Simulation summary

rev-vdW-DF2 run on Au2Al [Fm-3m], (110) surface, 4.2 Å film finished: electron work function = 4.99 eV
r²SCAN run on monoclinic Ir3Cu4Al3 [P2/m, no. 10] finished: ΔHf = -0.28 eV per atom